Q: What does r2SCAN give for hcp Sn (P63/mmc) (remark: doubtful: the k-mesh, or the interpolation on it, may be too coarse)?
A: The mean nearest-neighbour (NN) spacing is 3.333 Å, the a-axis length is 3.404 Å and the unit cell dimension c is 5.384 Å.

Task: estimate the HSE06 result for hexagonal WO3 (P63, No. 173) (remark: doubtful: two programs disagree under PBEsol).
Answer: mean nearest-neighbour (NN) spacing 1.798 Å and average distance from W to its 3 nearest neighbors 1.798 Å